Calculated properties

formula; system; method; remark; transition-state energy (relative to the separated reactants) [eV]; activation barrier (from the adsorbed state) [eV]; shift of the transition-state energy by the inhibitor (inhibited less uninhibited surface, each at its best site) [eV]; reaction energy (from the separated reactants to the adsorbed products) [eV]; reaction energy (from the separated reactants to the separated products) [eV]
methylated amorphous SiO2 (a model of SiOCH), with 2.8 Si-CH3 and 1.4 OH per nm²; "reaction O-H* + AlHMe2 → O-AlMe2* + H2 (AlHMe2 = hydridodimethylaluminium) at a full inhibitor layer of (dimethylamino)trimethylsilane (bound by SiMe3(NMe2) + H* → SiC3H9* + C2H7N; 0.7 per nm²), 1.45 nm² cell"; rev-vdW-DF2//r²SCAN+rVV10; "not checked against measurements; one patch of a glass that a learned potential made; the slab may have a lower form"; 0.43; 1.19; 1.07; -1.06; -0.94